Calculated properties

LAK on r2SCAN geometries gives an O atom (bonded to 1 Ga and 2 Zn; 3.23 Å from the defect) at interstitial H (charge -1; as H on metal; nearest metals Zn at 1.7 Å, Zn at 1.7 Å, Ga at 3.3 Å, Zn at 3.5 Å and In at 3.7 Å) in low-density amorphous InGaZnO4 (5.53 g/cm³) (remark: such values missed their lab check; a learned potential made the glass; usually not the lowest form at this charge) a ¹⁷O quadrupolar coupling constant C_Q of 5.25 MHz.